Simulation summary

When the 16 O atoms (those within 4 Å of the defect) at an O vacancy holding one H (charge -1; as H on metal; the missing O was bonded to 1 In, 1 Ga and 2 Zn; nearest metals Zn at 1.6 Å, Zn at 1.9 Å, Ga at 2.2 Å, In at 2.6 Å and Ga at 3.0 Å) in amorphous InGaZnO4 (cooled at 3 K/ps) is calculated with r2SCAN (remark: not checked against measurements; a learned potential made the glass; metals trap two of the electrons, and in HSE06 such forms are almost never as stable as charge +1; without the cell's charged background, about 0.2 eV higher per unit of positive charge), the mean initial-state O 1s binding-energy shift (relative to the same atoms without the defect) is 0.04 eV.